Compound & Space group & Case & Method & Remark & Result \\
\hline
Al2WO6 & P42/mnm & neutral W vacancy, W-rich & r2SCAN & ends as Al on W's site, 3.5 Å from a vacancy of Al & defect formation energy 15.13 eV \\
Ba2WO3F4 & Cc & interstitial W & r²SCAN with HSE06 band edges & further charges may be stable & transition level above valence band (+3/+1) 4.12 eV; transition level below conduction band (+3/+1) 1.17 eV; transition level above valence band (+1/0) 4.63 eV; transition level below conduction band (+1/0) 0.66 eV \\